Calculated properties

Calculations on a (101)-oriented surface of FeNb8 in Fmmm with r²SCAN+rVV10 yield an E_surf of 2.78 J m⁻².